[r2SCAN] intermetallic Mg4Rh3Pt (I4/mmm): worst-axis ρ_0λ = 10.5 ×10⁻¹⁶ Ω m²
[r2SCAN] scandium nickel antimonide (ScNi5Sb) (P4/mmm): worst-axis ρ_0λ = 43.5 ×10⁻¹⁶ Ω m²
[r2SCAN] intermetallic Ag15In4Sn (P4/mmm): worst-axis ρ_0λ = 12.5 ×10⁻¹⁶ Ω m²
[r2SCAN] LaPd4Ga2Al (R-3m): worst-axis ρ_0λ = 23.9 ×10⁻¹⁶ Ω m²
[r2SCAN] thallium calcium cadmium oxide (Tl4CaCdO8) (R3m): worst-axis ρ_0λ = 534 ×10⁻¹⁶ Ω m²
[r2SCAN] intermetallic VAu2 (Immm): worst-axis ρ_0λ = 32.8 ×10⁻¹⁶ Ω m²
[r2SCAN] intermetallic Sc6NiRh5 (Immm): worst-axis ρ_0λ = 17.6 ×10⁻¹⁶ Ω m²
[r2SCAN] Y2FeCoGe2C (Cm): worst-axis ρ_0λ = 47.4 ×10⁻¹⁶ Ω m²